Computed values

## Rh atom dissolved interstitially in amorphous TiO₂, q = +3, E_F = E_g/2 above the VBM, average of the lowest-energy sites of all cells
PBEsol on r²SCAN geometries results
remark: not checked against measurements; a learned potential made the glass
solution energy (against bulk Rh): -0.16 eV
solution energy (against a free Rh atom): -6.83 eV

## Nb interstitial in hydrogenated amorphous silicon nitride (a-SiN:H, 20 at.% H), q = +4, E_F = E_g/2 above the VBM, average of the lowest-energy sites of all cells
PBEsol on r²SCAN geometries results
remark: not checked against measurements; the glass is a bond-switching model; the guest binds to a flaw of the glass in some cells
solution energy (against bulk Nb): 6.25 eV
solution energy (against a free Nb atom): -1.46 eV

## interstitial Ru in amorphous SiBCN containing 8% H, in the 0 charge state, mean over the most stable site of each cell
r²SCAN+rVV10 on r²SCAN geometries results
remark: not checked against measurements; the glass is a bond-switching model; the guest binds to a flaw of the glass in some cells; the glass settled further in some cells
solution energy (against bulk Ru): 1.41 eV
solution energy (against a free Ru atom): -5.26 eV

## titanium silicon carbide (Ti₃SiC₂) (space group P6₃/mmc), Cr substitutional on Si
optB86b-vdW on r²SCAN geometries results
remark: not checked against measurements
solution energy (against bulk Cr and bulk Si): 2.22 eV

## tantalum nitride (TaN) (space group P6̄2m), V_N–Br complex, Br adjacent to 5 Ta and 6 N, including the cost of creating the vacancy, HBr as Br source with H₂ as by-product, elemental reservoir for the removed N
PBEsol on rescaled r²SCAN geometries results
remark: not checked against measurements
solution energy (without zero-point energy): 9.34 eV
solution energy (with zero-point energy from r2SCAN): 9.36 eV

## palladium silicide (Pd₂Si) (space group P6̄2m), Mo substitutional on Si, lowest of the nonequivalent sites, elemental-reference or zero-vacancy-energy bounds for the rich limits, equilibrium with other compounds disregarded
RPBE on r²SCAN geometries results
remark: not checked against measurements
solution energy (Pd-rich, Mo from bulk Mo): 1.29 eV
solution energy (Si-rich, Mo from bulk Mo): 3.27 eV

## Ge atom dissolved interstitially in amorphous Ta₂O₅, q = +4, E_F = E_g/2 above the VBM, average of the lowest-energy sites of all cells
DD-PBE0 on r²SCAN geometries results
remark: not checked against measurements; a learned potential made the glass
solution energy (against a free Ge atom): -5.73 eV

## La atom dissolved interstitially in amorphous Pd₈₀Si₂₀, relaxation started from the biggest holes in the network, averaged over sites
r²SCAN results
remark: not checked against measurements; a learned potential made the glass
solution energy (against bulk La): -1.89 eV

## tantalum disilicide (TaSi₂) (space group P6₂22), La substitutional on Si, chemical-potential range limited by precipitation of the pure elements or by vacancies forming spontaneously, without other compounds as competing phases
RPBE on r²SCAN geometries results
remark: not checked against measurements
solution energy (Ta-rich, La from bulk La): 4.20 eV
solution energy (Si-rich, La from bulk La): 4.87 eV

## interstitial Ge in Si-rich a-SiN:H (13 at.% H), q = +4, E_F = E_g/2 above the VBM, average of the lowest-energy sites of all cells
PBEsol on r²SCAN geometries results
remark: not checked against measurements; the glass is a bond-switching model
solution energy (against bulk Ge): 6.53 eV
solution energy (against a free Ge atom): 2.38 eV

## Pt interstitial in hydrogenated amorphous silicon nitride (a-SiN:H, 20 at.% H), q = +3, E_F = E_g/2 above the VBM, average of the lowest-energy sites of all cells
HSE06 on r²SCAN geometries results
remark: not checked against measurements; the glass is a bond-switching model; charge or spin leaves the guest in some cells; the guest binds to a flaw of the glass in some cells
solution energy (against a free Pt atom): 0.87 eV

## ScAl (space group Pm-3m), Re on Sc's site
RPBE on r²SCAN geometries results
remark: not checked against measurements
solution energy (against bulk Re and bulk Sc): 1.63 eV

## Ta₄N₃ (space group I4/mmm), Ru substitutional on N, NaCl-type lattice with ordered vacancies, most favourable of the nonequivalent sites
PBEsol on r²SCAN geometries results
remark: not checked against measurements
solution energy (against bulk Ru and N2): 8.12 eV

## V2N (space group P-31m), Bi on N's site, the lowest of the inequivalent sites
RPBE on r²SCAN geometries results
remark: not checked against measurements
solution energy (against bulk Bi and N2): 10.12 eV

## Mo atom dissolved interstitially in amorphous Hf₂Si₂O₅N₂, q = +2, E_F = E_g/2 above the VBM, average of the lowest-energy sites of all cells
PBEsol on r²SCAN geometries results
remark: not checked against measurements; a learned potential made the glass
solution energy (against bulk Mo): 2.49 eV
solution energy (against a free Mo atom): -4.62 eV

## TiSi (space group Pnma), Y on Ti's site, rich limits set by the pure elements or spontaneous vacancies, ignoring other compounds
RPBE on r²SCAN geometries results
remark: not checked against measurements
solution energy (Ti-rich, Y from bulk Y): 1.03 eV
solution energy (Si-rich, Y from bulk Y): -0.45 eV